Relaxed structures from a DFT study of an O vacancy near the interface of amorphous Al2O3 on SnO(001)

They can include metastable forms and reference structures, such as a clean host or a free molecule. Learned potentials proposed many of the starting structures, and made any amorphous part.

A periodic cell (Al50O122Sn48, charge +1, net moment 1 μB), relaxed in r2SCAN+rVV10:
220
Lattice="10.7281 0 0 0 10.7281 0 0 0 28.4067" pbc="T T T"
Sn 9.873 4.75 1.7
Sn 1.752 2.05 1.805
Sn 7.091 1.979 1.771
Sn 4.462 4.608 1.757
Sn 7.12 7.379 1.753
Sn 9.728 10.148 1.757
Sn 1.772 7.457 1.919
Sn 4.364 9.977 2.148
O 8.492 3.384 2.777
O 0.354 0.77 2.933
O 0.444 3.448 2.931
O 5.834 5.945 2.867
O 3.14 6.026 2.853
O 0.478 6.137 2.922
O 8.515 6.074 2.853
O 0.365 8.82 2.902
O 8.41 8.759 2.914
O 3.027 0.634 3.012
O 5.714 0.573 2.974
O 8.38 0.719 3.005
O 3.129 3.329 3.001
O 5.807 3.261 2.976
O 5.72 8.614 2.989
O 3.049 8.682 3.169
Sn 7.187 4.67 4.038
Sn 9.769 2.103 4.083
Sn 1.777 4.714 4.11
Sn 9.771 7.42 4.073
Sn 4.432 2.028 4.185
Sn 4.475 7.216 4.165
Sn 7.143 10.049 4.168
Sn 1.598 10.13 4.194
Sn 1.806 1.91 6.538
Sn 7.166 1.881 6.534
Sn 4.559 4.535 6.547
Sn 9.921 4.606 6.522
Sn 7.193 7.243 6.536
Sn 1.827 7.27 6.535
Sn 4.436 9.898 6.541
Sn 9.794 9.963 6.539
O 5.772 0.506 7.644
O 8.564 3.245 7.621
O 3.216 5.892 7.638
O 0.423 8.629 7.64
O 3.088 0.525 7.683
O 0.411 0.586 7.654
O 8.451 0.563 7.725
O 3.2 3.209 7.68
O 5.882 3.189 7.734
O 0.512 3.267 7.704
O 0.54 5.948 7.704
O 5.902 5.869 7.686
O 8.579 5.93 7.669
O 3.116 8.573 7.749
O 5.794 8.552 7.664
O 8.477 8.609 7.703
Sn 4.485 1.846 8.839
Sn 9.846 1.912 8.819
Sn 1.87 4.58 8.83
Sn 7.244 4.555 8.827
Sn 4.508 7.214 8.832
Sn 9.872 7.273 8.829
Sn 1.749 9.941 8.83
Sn 7.111 9.923 8.835
Sn 1.865 1.744 11.221
Sn 4.66 4.427 11.248
Sn 9.984 4.408 11.209
Sn 1.951 7.144 11.242
Sn 9.816 9.885 11.229
Sn 7.202 1.763 11.29
Sn 7.178 7.15 11.252
Sn 4.465 9.796 11.316
O 0.424 0.459 12.342
O 3.292 3.07 12.344
O 8.654 5.8 12.345
O 0.441 8.49 12.334
O 5.794 0.416 12.439
O 0.593 3.117 12.414
O 8.635 3.123 12.386
O 0.623 5.811 12.404
O 3.302 5.763 12.364
O 5.987 5.775 12.445
O 3.105 0.413 12.473
O 8.466 0.423 12.482
O 5.951 3.098 12.52
O 5.833 8.47 12.45
O 8.512 8.466 12.497
O 3.137 8.449 12.555
Sn 9.927 7.131 13.311
Sn 1.986 4.396 13.485
Sn 4.516 1.758 13.609
Sn 9.917 1.794 13.586
Sn 7.314 4.446 13.582
Sn 4.555 7.091 13.636
Sn 1.751 9.845 13.593
Sn 7.143 9.826 13.614
O 10.445 4.544 15.626
Al 10.371 6.508 15.836
O 1.49 6.253 16.013
O 3.093 8.797 16.421
Al 1.355 4.528 16.459
O 0.107 8.188 16.64
O 8.905 6.053 16.887
Al 1.872 7.711 16.883
O 2.643 3.57 16.999
Al 9.517 4.391 17.124
O 8.967 0.081 17.275
O 0.517 1.861 17.384
Al 3.868 9.839 17.523
Al 9.917 9.322 17.595
O 8.551 3.027 17.672
Al 2.179 2.127 17.796
O 3.228 0.701 17.859
Al 9.651 1.585 17.885
O 8.344 8.583 17.89
O 5.647 9.449 17.895
O 0.287 4.763 18.041
Al 7.374 10.2 18.076
Al 8.336 6.892 18.318
O 4.366 6.607 18.483
O 6.792 1.154 18.555
O 1.763 7.182 18.627
Al 7.007 2.916 18.749
O 5.245 3.538 18.704
O 6.694 6.771 18.763
Al 5.432 7.992 18.917
Al 5.702 5.294 19.138
O 3.227 9.316 19.13
O 0.032 9.516 19.175
Al 0.512 6.005 19.291
O 9.502 6.374 19.529
O 9.6 1.285 19.624
O 7.337 4.511 19.57
O 2.406 2.14 19.671
Al 3.237 6.207 19.735
Al 3.062 0.325 19.771
Al 1.632 8.655 19.877
O 7.7 10.096 19.916
Al 4.728 2.659 20.219
O 1.881 5.095 20.182
O 4.669 0.854 20.307
Al 6.487 0.732 20.376
Al 9.549 10.15 20.412
O 4.654 5.381 20.602
O 6.532 2.514 20.722
O 5.686 8.41 20.682
O 0.575 7.421 20.759
Al 2.13 3.439 20.884
O 2.994 7.433 21.037
O 1.958 10.111 21.04
Al 10.025 2.066 21.1
Al 7.45 4.181 21.35
Al 9.499 6.855 21.293
O 8.982 8.596 21.344
Al 7.233 9.03 21.501
O 3.761 3.283 21.571
O 0.663 3.035 21.715
O 8.957 3.331 21.705
O 7.937 5.999 21.786
O 9.989 0.456 21.859
Al 4.487 7.907 21.899
O 6.778 0.01 22.023
Al 1.506 6.533 22.027
O 10.614 5.693 22.256
Al 4.39 4.852 22.415
Al 2.113 9.564 22.715
Al 10.204 4.038 22.835
O 6.267 4.387 22.783
O 2.542 5.304 22.816
O 4.993 6.553 22.861
O 3.904 9.263 22.926
Al 6.765 6.326 23.081
O 6.911 8.289 23.108
O 1.539 7.912 23.229
Al 7.303 0.511 23.576
Al 10.355 0.533 23.593
O 1.236 10.607 23.811
O 7.306 2.195 23.978
O 10.266 2.268 24
O 8.821 10.563 24.149
O 4.257 4.154 24.222
O 9.196 4.532 24.212
Al 5.881 3.392 24.416
Al 2.683 4.854 24.546
Al 4.623 9.624 24.487
O 7.182 6.525 24.792
O 6.204 10.446 24.77
Al 1.444 7.421 24.913
Al 7.004 8.289 24.902
Al 8.513 3.064 25.046
O 1.122 4.209 25.122
O 3.395 10.565 25.231
O 2.876 6.428 25.422
O 5.232 8.27 25.411
O 5.158 2.1 25.493
O 10.687 6.676 25.451
Al 0.467 2.495 25.596
O 7.039 3.93 25.686
Al 10.108 5.003 25.681
Al 1.583 10.606 25.739
O 10.607 0.494 25.916
O 1.403 8.833 25.855
O 2.041 1.781 25.985
O 8.426 8.739 26.019
Al 9.002 10.49 25.957
Al 3.707 1.361 26.072
Al 6.208 0.867 26.258
O 9.795 3.305 26.342
Al 7.07 5.568 26.287
Al 4.318 7.072 26.398
O 7.871 0.915 26.571
Al 9.568 7.457 26.676
O 8.767 5.876 26.807
O 5.553 6.033 26.97
O 4.799 0.434 27.286
O 3.459 8.171 27.517
Al 1.54 8.59 27.649
O 2.099 10.316 27.705
O 10.612 8.083 27.887
Al 3.791 9.872 27.984

A periodic cell (Al50O122Sn48, charge +2), relaxed in HSE06+D3(BJ):
220
Lattice="10.7281 0 0 0 10.7281 0 0 0 28.4067" pbc="T T T"
Sn 9.864 4.667 1.728
Sn 7.063 1.902 1.786
Sn 1.71 1.987 1.813
Sn 4.465 4.57 1.762
Sn 7.105 7.303 1.77
Sn 9.674 10.062 1.787
Sn 1.753 7.411 1.895
Sn 4.291 9.94 2.13
O 8.482 3.293 2.798
O 0.292 0.695 2.932
O 5.84 5.89 2.909
O 3.15 5.989 2.858
O 8.522 5.982 2.881
O 0.487 6.072 2.929
O 0.316 8.749 2.92
O 5.645 0.521 2.987
O 2.966 0.594 3.041
O 8.321 0.628 3.034
O 5.8 3.206 2.989
O 3.119 3.288 2.979
O 0.429 3.38 2.978
O 5.665 8.57 2.963
O 8.367 8.665 2.961
O 3.001 8.649 3.188
Sn 7.183 4.593 4.04
Sn 9.739 2.018 4.083
Sn 1.784 4.667 4.087
Sn 4.456 7.177 4.141
Sn 9.766 7.333 4.072
Sn 4.402 1.975 4.16
Sn 7.073 9.965 4.152
Sn 1.56 10.06 4.182
Sn 9.858 4.579 6.549
Sn 1.722 1.898 6.567
Sn 7.084 1.862 6.564
Sn 4.495 4.536 6.567
Sn 7.13 7.229 6.562
Sn 1.763 7.263 6.56
Sn 4.349 9.9 6.569
Sn 9.708 9.936 6.572
O 8.496 3.214 7.634
O 2.996 0.527 7.706
O 5.68 0.499 7.668
O 8.36 0.534 7.74
O 0.319 0.563 7.663
O 0.443 3.245 7.735
O 3.131 3.211 7.68
O 5.813 3.183 7.748
O 0.49 5.926 7.707
O 3.166 5.895 7.654
O 5.852 5.863 7.707
O 8.529 5.901 7.678
O 5.717 8.547 7.66
O 0.348 8.607 7.658
O 8.402 8.577 7.74
O 3.042 8.574 7.771
Sn 4.407 1.847 8.838
Sn 9.768 1.885 8.822
Sn 7.184 4.537 8.827
Sn 1.813 4.569 8.826
Sn 4.449 7.212 8.832
Sn 9.813 7.243 8.833
Sn 1.669 9.928 8.835
Sn 7.029 9.901 8.841
Sn 1.741 1.771 11.239
Sn 9.884 4.426 11.233
Sn 7.084 1.784 11.315
Sn 4.572 4.472 11.26
Sn 1.86 7.186 11.268
Sn 7.1 7.187 11.292
Sn 4.351 9.835 11.339
Sn 9.695 9.891 11.28
O 3.189 3.109 12.311
O 0.295 0.477 12.351
O 0.489 3.138 12.431
O 8.529 3.132 12.384
O 0.548 5.832 12.391
O 3.227 5.808 12.362
O 5.917 5.808 12.449
O 8.591 5.811 12.365
O 0.343 8.503 12.36
O 5.739 8.509 12.442
O 8.335 0.43 12.492
O 2.975 0.454 12.474
O 5.664 0.453 12.452
O 5.846 3.135 12.523
O 3.042 8.492 12.572
O 8.423 8.464 12.564
Sn 9.856 7.131 13.335
Sn 1.901 4.428 13.473
Sn 4.395 1.807 13.605
Sn 9.807 1.818 13.593
Sn 7.22 4.466 13.588
Sn 4.468 7.128 13.641
Sn 1.65 9.88 13.609
Sn 7.022 9.855 13.634
O 10.449 4.533 15.665
Al 10.378 6.497 15.853
O 1.492 6.249 16.016
O 3.091 8.794 16.383
Al 1.36 4.529 16.475
O 0.119 8.187 16.638
O 2.645 3.531 16.923
O 8.935 6.05 16.922
Al 1.878 7.712 16.872
Al 9.547 4.395 17.178
O 8.986 0.071 17.266
O 0.54 1.841 17.436
Al 3.891 9.804 17.493
Al 9.935 9.317 17.6
O 8.578 3.034 17.708
O 3.241 0.662 17.84
Al 2.217 2.106 17.762
Al 9.66 1.575 17.893
O 8.37 8.58 17.909
O 5.675 9.441 17.868
O 0.33 4.766 18.07
Al 7.396 10.2 18.085
Al 8.365 6.894 18.345
O 4.392 6.626 18.419
O 6.82 1.154 18.567
O 1.785 7.176 18.617
O 5.274 3.533 18.667
O 6.715 6.755 18.732
Al 7.029 2.915 18.786
Al 5.466 7.987 18.893
Al 5.73 5.284 19.088
O 3.259 9.279 19.094
O 0.057 9.499 19.173
Al 0.528 6.015 19.319
O 9.582 1.262 19.617
O 2.566 2.184 19.621
O 7.332 4.51 19.611
O 9.509 6.341 19.559
Al 3.116 0.279 19.735
Al 3.249 6.265 19.666
Al 1.653 8.646 19.867
O 7.722 10.088 19.916
Al 4.682 2.614 20.139
O 1.926 5.133 20.2
O 4.702 0.815 20.296
Al 6.515 0.739 20.381
Al 9.578 10.133 20.405
O 4.671 5.427 20.513
O 6.508 2.518 20.714
O 0.604 7.387 20.747
O 5.719 8.415 20.653
Al 2.157 3.45 20.834
O 3.036 7.442 21.015
O 2.012 10.1 20.992
Al 10.034 2.059 21.07
Al 9.513 6.81 21.322
O 8.997 8.56 21.326
Al 7.427 4.141 21.392
O 3.793 3.312 21.522
Al 7.262 9.049 21.473
O 0.673 3.045 21.603
O 8.949 3.294 21.704
O 10.086 0.443 21.809
O 7.939 5.933 21.851
Al 4.528 7.935 21.882
O 6.848 0.038 22.017
Al 1.561 6.487 21.994
Al 4.428 4.908 22.212
O 10.659 5.651 22.27
Al 2.176 9.549 22.667
O 6.116 4.346 22.848
O 2.676 5.283 22.815
O 5.021 6.546 22.814
Al 10.194 3.983 22.858
O 3.955 9.287 22.905
Al 6.786 6.416 23.1
O 6.916 8.303 23.059
O 1.6 7.891 23.162
Al 10.499 0.567 23.528
Al 7.418 0.563 23.55
O 1.376 10.656 23.737
O 7.342 2.249 23.939
O 10.413 2.299 23.903
O 8.953 10.612 24.063
O 9.161 4.468 24.226
Al 4.677 9.742 24.45
Al 5.951 3.354 24.459
O 3.996 3.628 24.494
Al 2.666 4.83 24.535
O 6.368 10.382 24.715
O 7.211 6.647 24.794
Al 1.53 7.454 24.854
Al 6.998 8.431 24.874
O 3.602 0.223 25.036
O 1.074 4.295 25.046
Al 8.461 3.008 25.217
Al 3.697 1.996 25.289
O 5.186 8.323 25.326
O 2.934 6.397 25.374
O 0.009 6.755 25.368
Al 0.472 2.553 25.527
Al 10.113 5.061 25.608
Al 1.809 0.032 25.689
O 5.379 2.054 25.669
O 7.038 4.021 25.702
O 1.707 8.927 25.69
O 0.022 0.532 25.846
O 2.074 1.93 25.852
Al 9.132 10.575 25.852
O 8.486 8.854 25.974
Al 6.33 0.736 26.299
O 8.031 1.145 26.294
O 9.847 3.351 26.346
Al 7.121 5.671 26.265
Al 4.347 7.115 26.35
Al 9.643 7.558 26.582
O 8.833 5.977 26.758
O 5.595 6.108 26.935
O 5.451 10.525 27.395
O 3.487 8.137 27.533
Al 1.693 8.701 27.485
O 2.329 10.397 27.548
O 0.034 8.241 27.697
Al 3.989 9.843 27.912

A periodic cell (Al50O122Sn48, charge +2), relaxed in HSE06+D3(BJ):
220
Lattice="10.7281 0 0 0 10.7281 0 0 0 28.4067" pbc="T T T"
Sn 4.529 4.55 1.738
Sn 9.934 4.685 1.689
Sn 7.168 7.303 1.734
Sn 9.768 10.078 1.745
Sn 7.158 1.909 1.756
Sn 1.806 2 1.793
Sn 1.806 7.415 1.895
Sn 4.391 9.923 2.115
O 8.565 3.31 2.765
O 3.195 5.987 2.814
O 8.572 5.997 2.838
O 5.749 0.496 2.949
O 0.403 0.72 2.906
O 0.513 3.399 2.936
O 5.891 5.875 2.869
O 0.536 6.09 2.911
O 5.735 8.55 2.945
O 8.437 8.681 2.904
O 0.392 8.767 2.909
O 3.075 0.589 3.002
O 8.423 0.648 3.014
O 5.88 3.191 2.965
O 3.199 3.286 2.99
O 3.075 8.646 3.149
Sn 7.252 4.596 4.008
Sn 9.816 7.351 4.043
Sn 4.493 1.966 4.143
Sn 9.829 2.036 4.054
Sn 1.848 4.672 4.071
Sn 4.52 7.16 4.113
Sn 7.174 9.976 4.125
Sn 1.645 10.077 4.157
Sn 1.8 1.912 6.55
Sn 7.162 1.866 6.545
Sn 9.918 4.594 6.529
Sn 7.183 7.233 6.542
Sn 1.818 7.277 6.54
Sn 4.423 9.902 6.55
Sn 4.556 4.537 6.55
Sn 9.783 9.951 6.552
O 5.762 0.499 7.643
O 0.401 0.583 7.637
O 8.566 3.224 7.614
O 3.216 5.903 7.622
O 5.779 8.545 7.647
O 0.41 8.626 7.644
O 3.078 0.534 7.68
O 8.442 0.543 7.722
O 3.2 3.218 7.673
O 5.883 3.182 7.72
O 0.513 3.264 7.705
O 0.54 5.945 7.688
O 5.901 5.862 7.686
O 8.578 5.911 7.656
O 3.102 8.582 7.744
O 8.464 8.588 7.702
Sn 4.483 1.849 8.822
Sn 9.845 1.899 8.804
Sn 7.242 4.542 8.809
Sn 1.872 4.585 8.809
Sn 4.502 7.215 8.814
Sn 9.867 7.257 8.814
Sn 1.742 9.942 8.818
Sn 7.101 9.906 8.822
Sn 1.806 1.793 11.233
Sn 9.937 4.441 11.223
Sn 7.149 1.793 11.298
Sn 4.615 4.488 11.252
Sn 1.899 7.204 11.263
Sn 7.141 7.194 11.278
Sn 4.406 9.852 11.327
Sn 9.758 9.903 11.268
O 0.365 0.493 12.331
O 3.245 3.133 12.315
O 8.627 5.819 12.345
O 5.732 0.465 12.432
O 8.588 3.14 12.369
O 0.546 3.155 12.415
O 0.583 5.849 12.382
O 3.264 5.83 12.352
O 5.953 5.821 12.442
O 0.386 8.518 12.364
O 5.783 8.52 12.428
O 8.402 0.437 12.476
O 3.045 0.476 12.464
O 5.906 3.146 12.491
O 8.466 8.472 12.534
O 3.087 8.515 12.554
Sn 9.89 7.142 13.329
Sn 1.943 4.45 13.479
Sn 4.462 1.823 13.593
Sn 9.869 1.83 13.582
Sn 7.269 4.474 13.572
Sn 4.509 7.147 13.63
Sn 1.707 9.9 13.603
Sn 7.079 9.865 13.617
O 10.427 4.546 15.662
Al 10.348 6.507 15.863
O 1.463 6.264 16.033
O 3.052 8.813 16.426
Al 1.322 4.548 16.51
O 0.074 8.198 16.646
O 8.885 6.052 16.903
Al 1.837 7.727 16.9
O 2.603 3.55 16.963
Al 9.503 4.396 17.166
O 8.943 0.084 17.291
O 0.477 1.879 17.411
Al 3.833 9.839 17.54
Al 9.886 9.324 17.616
O 8.533 3.037 17.706
Al 2.145 2.128 17.801
O 3.189 0.701 17.865
Al 9.62 1.586 17.918
O 8.313 8.589 17.895
O 5.617 9.452 17.902
O 0.272 4.787 18.072
Al 7.348 10.207 18.094
Al 8.312 6.899 18.326
O 4.343 6.62 18.494
O 6.77 1.16 18.563
O 1.739 7.202 18.636
O 5.225 3.549 18.713
O 6.668 6.766 18.748
Al 6.982 2.922 18.78
Al 5.42 7.992 18.92
Al 5.678 5.3 19.148
O 3.193 9.331 19.139
O 0.002 9.525 19.186
Al 0.494 6.037 19.316
O 9.482 6.396 19.533
O 9.576 1.279 19.65
O 7.308 4.523 19.583
O 2.393 2.161 19.668
Al 3.22 6.228 19.748
Al 3.039 0.339 19.774
Al 1.606 8.677 19.881
O 7.672 10.101 19.923
Al 4.705 2.667 20.221
O 1.864 5.12 20.192
O 4.644 0.868 20.31
Al 6.458 0.738 20.378
Al 9.523 10.16 20.423
O 4.631 5.396 20.606
O 6.513 2.518 20.716
O 5.671 8.406 20.68
O 0.558 7.441 20.759
Al 2.111 3.458 20.88
O 2.975 7.446 21.045
O 1.94 10.126 21.041
Al 10.003 2.061 21.122
Al 9.476 6.874 21.291
O 8.954 8.606 21.346
Al 7.433 4.195 21.352
Al 7.208 9.04 21.498
O 3.739 3.297 21.565
O 0.639 3.053 21.7
O 8.935 3.338 21.698
O 7.925 6.005 21.789
O 9.967 0.454 21.874
Al 4.474 7.906 21.897
O 6.75 0.016 22.019
Al 1.497 6.544 22.015
O 10.601 5.713 22.227
Al 4.374 4.858 22.409
Al 2.101 9.563 22.705
Al 10.19 4.068 22.788
O 6.252 4.391 22.777
O 2.522 5.313 22.815
O 4.978 6.553 22.858
O 3.889 9.26 22.92
Al 6.745 6.333 23.067
O 6.886 8.294 23.099
O 1.528 7.915 23.221
Al 7.277 0.515 23.567
Al 10.33 0.524 23.609
O 1.218 10.604 23.798
O 7.291 2.192 23.984
O 10.24 2.266 23.987
O 8.784 10.564 24.146
O 4.243 4.152 24.209
O 9.215 4.553 24.182
Al 5.867 3.395 24.41
Al 2.677 4.858 24.535
Al 4.613 9.619 24.471
O 7.176 6.528 24.771
O 6.176 10.459 24.753
Al 1.45 7.419 24.896
Al 7.001 8.285 24.886
Al 8.521 3.093 24.983
O 1.129 4.202 25.127
O 3.381 10.554 25.219
O 2.879 6.429 25.411
O 10.701 6.667 25.44
O 5.233 8.279 25.405
O 5.141 2.107 25.497
Al 0.456 2.498 25.563
O 7.044 3.941 25.653
Al 10.118 4.999 25.659
Al 1.56 10.602 25.703
O 1.393 8.83 25.836
O 10.577 0.473 25.88
Al 8.968 10.474 25.943
Al 3.687 1.352 26.048
O 2.016 1.759 25.97
O 8.431 8.718 25.996
Al 6.183 0.856 26.245
O 9.782 3.302 26.308
Al 7.075 5.574 26.26
Al 4.323 7.072 26.377
O 7.821 0.818 26.641
Al 9.581 7.447 26.648
O 8.773 5.873 26.784
O 5.564 6.044 26.959
O 4.767 0.438 27.276
O 3.449 8.161 27.499
Al 1.536 8.581 27.614
O 2.079 10.298 27.712
O 10.623 8.051 27.877
Al 3.772 9.863 27.951

A periodic cell (Al50O122Sn48, charge +1, net moment 1 μB), relaxed in HSE06+D3(BJ):
220
Lattice="10.7281 0 0 0 10.7281 0 0 0 28.4067" pbc="T T T"
Sn 9.914 4.67 1.743
Sn 7.094 1.906 1.787
Sn 1.742 1.977 1.827
Sn 4.507 4.57 1.776
Sn 7.132 7.307 1.774
Sn 9.695 10.054 1.794
Sn 1.778 7.396 1.919
Sn 4.294 9.935 2.122
O 8.531 3.299 2.804
O 0.311 0.688 2.943
O 5.882 5.894 2.929
O 3.192 5.98 2.884
O 8.564 5.987 2.884
O 0.33 8.741 2.94
O 5.655 0.521 2.981
O 8.336 0.635 3.048
O 5.848 3.209 3.013
O 3.166 3.279 2.993
O 0.476 3.371 3.004
O 0.526 6.06 2.978
O 5.678 8.574 2.969
O 8.38 8.668 2.983
O 2.98 0.589 3.07
O 3.014 8.642 3.218
Sn 7.229 4.597 4.048
Sn 9.767 2.015 4.091
Sn 1.831 4.655 4.112
Sn 9.788 7.334 4.09
Sn 4.439 1.968 4.169
Sn 4.489 7.183 4.156
Sn 7.081 9.971 4.154
Sn 1.579 10.053 4.198
Sn 1.761 1.903 6.588
Sn 7.122 1.874 6.584
Sn 4.548 4.543 6.588
Sn 9.911 4.588 6.569
Sn 7.168 7.241 6.581
Sn 1.803 7.269 6.582
Sn 4.376 9.908 6.59
Sn 9.734 9.947 6.59
O 8.547 3.227 7.648
O 3.024 0.533 7.736
O 5.708 0.511 7.684
O 0.346 0.572 7.68
O 3.182 3.216 7.694
O 0.541 5.933 7.739
O 3.218 5.901 7.671
O 5.904 5.873 7.734
O 8.581 5.916 7.691
O 0.377 8.616 7.671
O 5.746 8.558 7.678
O 8.387 0.548 7.766
O 5.865 3.194 7.78
O 0.495 3.253 7.762
O 3.069 8.579 7.798
O 8.43 8.59 7.766
Sn 9.808 1.897 8.845
Sn 4.447 1.856 8.864
Sn 7.238 4.549 8.851
Sn 1.867 4.576 8.851
Sn 4.49 7.221 8.857
Sn 9.853 7.255 8.855
Sn 1.697 9.935 8.859
Sn 7.057 9.914 8.864
Sn 1.789 1.791 11.279
Sn 9.952 4.445 11.261
Sn 4.642 4.489 11.309
Sn 1.918 7.201 11.296
Sn 7.144 7.205 11.322
Sn 9.726 9.921 11.298
Sn 7.124 1.812 11.352
Sn 4.379 9.858 11.378
O 3.253 3.126 12.338
O 0.379 8.527 12.349
O 0.319 0.504 12.37
O 8.594 3.151 12.391
O 3.299 5.829 12.389
O 8.663 5.839 12.362
O 0.622 5.854 12.423
O 3.001 0.47 12.518
O 5.691 0.476 12.48
O 8.36 0.451 12.517
O 0.555 3.161 12.474
O 5.987 5.83 12.501
O 5.773 8.531 12.464
O 5.911 3.157 12.585
O 3.075 8.508 12.611
O 8.457 8.488 12.58
Sn 9.908 7.161 13.346
Sn 1.968 4.452 13.516
Sn 9.853 1.844 13.624
Sn 7.295 4.491 13.638
Sn 1.676 9.892 13.645
Sn 4.44 1.83 13.658
Sn 4.515 7.153 13.689
Sn 7.056 9.874 13.659
O 10.518 4.598 15.612
Al 10.435 6.556 15.86
O 1.542 6.3 16.036
O 3.101 8.861 16.401
Al 1.402 4.577 16.512
O 0.131 8.233 16.641
O 8.97 6.095 16.887
Al 1.907 7.764 16.917
O 2.619 3.542 17.042
Al 9.566 4.427 17.085
O 8.926 0.087 17.274
O 0.587 1.677 17.281
O 8.666 3.013 17.55
O 5.821 4.064 17.614
Al 9.901 9.333 17.606
Al 3.887 9.842 17.562
Al 9.725 1.565 17.849
Al 2.204 2.057 17.793
O 3.403 0.754 17.888
O 8.338 8.587 17.926
O 5.676 9.459 17.935
O 0.312 4.764 18.039
Al 7.366 10.255 18.128
Al 6.985 3.021 18.321
Al 8.381 6.894 18.336
O 4.387 6.742 18.428
O 6.74 1.27 18.638
O 1.76 7.154 18.621
O 6.773 6.688 18.845
Al 5.75 5.197 18.932
Al 5.556 7.953 18.914
O 3.093 9.369 19.089
O 0.006 9.478 19.179
Al 0.512 5.983 19.332
O 9.626 1.279 19.571
Al 3.244 6.221 19.625
O 9.477 6.256 19.553
O 2.207 1.994 19.658
O 7.119 4.166 19.717
Al 3.039 0.337 19.794
Al 1.604 8.637 19.895
O 7.703 10.157 19.921
O 1.894 5.083 20.186
Al 6.468 0.807 20.399
O 4.58 5.203 20.351
Al 9.547 10.126 20.402
O 4.59 0.672 20.626
O 5.706 8.437 20.649
O 0.563 7.344 20.742
Al 2.098 3.363 20.768
Al 10.011 2.061 21.047
O 3.015 7.398 20.986
O 1.924 10.045 21.062
O 6.343 2.36 21.29
Al 9.439 6.739 21.319
O 8.946 8.514 21.276
Al 7.304 3.966 21.47
Al 7.237 9.035 21.49
O 0.612 3.071 21.618
O 8.895 3.229 21.746
O 3.584 3.25 21.729
O 10.033 0.44 21.799
O 7.881 5.841 21.846
Al 4.477 7.969 21.837
Al 4.726 1.956 21.852
Al 1.515 6.465 22.005
O 6.84 10.706 22.045
Al 4.352 4.92 22.131
O 10.606 5.636 22.291
O 5.006 6.541 22.661
Al 2.116 9.522 22.715
Al 10.141 3.955 22.86
O 5.998 4.34 22.925
O 2.657 5.333 22.861
O 3.903 9.261 22.929
Al 6.736 6.364 23.08
O 6.914 8.255 23.066
O 1.546 7.869 23.182
Al 10.454 0.566 23.511
Al 7.372 0.561 23.572
O 1.32 10.638 23.78
O 10.398 2.282 23.925
O 7.315 2.235 24.023
O 8.921 10.618 24.083
O 9.127 4.446 24.253
Al 5.869 3.313 24.537
Al 4.653 9.717 24.457
O 3.953 3.639 24.634
Al 2.638 4.821 24.567
O 6.343 10.346 24.742
O 7.141 6.595 24.791
Al 1.49 7.43 24.873
Al 6.972 8.387 24.869
O 1.046 4.283 25.093
O 3.557 0.114 25.157
Al 3.671 1.924 25.237
Al 8.418 3.014 25.254
O 5.156 8.285 25.322
O 2.898 6.395 25.408
O 10.702 6.73 25.397
Al 0.443 2.529 25.544
Al 10.092 5.035 25.624
Al 1.745 0.007 25.723
O 1.612 8.9 25.728
O 2.043 1.882 25.825
O 5.323 2.004 25.755
O 6.985 3.995 25.762
O 10.704 0.514 25.923
Al 9.094 10.555 25.869
O 8.465 8.816 25.977
Al 6.291 0.684 26.338
Al 7.076 5.654 26.281
O 7.987 1.084 26.373
O 9.815 3.329 26.374
Al 4.318 7.101 26.366
Al 9.611 7.529 26.606
O 8.789 5.956 26.778
O 5.574 6.122 26.991
O 3.441 8.121 27.542
Al 1.638 8.671 27.508
O 5.443 10.465 27.46
O 2.26 10.364 27.608
O 10.722 8.172 27.765
Al 3.937 9.827 27.893
